DFT results

Compound; Case; Theory; Remark; ¹³⁹La isotropic hyperfine coupling constant [MHz]; ¹³⁹La dipolar hyperfine term A_dip (A∥ = A_iso + 2A_dip) [MHz]
hexagonal La₂O₃; Al_La–V_O complex, charge +1, spin 1/2, on the O site with 6 La at a mean 2.73 Å, about Cs symmetry, nucleus: La with 6 O at 2.32 to 2.70 Å, 4.15 Å from the atom with the most spin, mean of 2 alike; r²SCAN on HSE06 geometries; the isotropic part lacks core polarization; 126; 16.8